Calculated properties

| Crystal | Space group | Theory | ΔE_f [eV per atom] |
|---|---|---|---|
| Mg3MoN4 | P1 | DFT-r2SCAN | -0.91 |
| C3Co2La3 | Cm | DFT-r2SCAN | -0.14 |
| Ge5OSe4 | P-3 | r2SCAN+rVV10 | -0.38 |
| CaCu5O6 | P42/mmc | r2SCAN+U | -1.21 |
| CaZr5C3 | P21/m | DFT-r2SCAN | -0.67 |
| MnFeSn | Pnma | DFT-r2SCAN | 0.10 |
| Hf2N2S | Immm | DFT-HSE06 | -1.84 |
| I5VY | C2/m | r2SCAN+U+rVV10 | -1.25 |
| InMo2N5Th | P3 | r2SCAN+rVV10 | -0.81 |
| BeMgS2 | Pna21 | r2SCAN+rVV10 | -1.40 |
| MoO7Si2 | P21 | r2SCAN+rVV10 | -2.64 |
| GeS3Se | Pc | r2SCAN+rVV10 | -0.21 |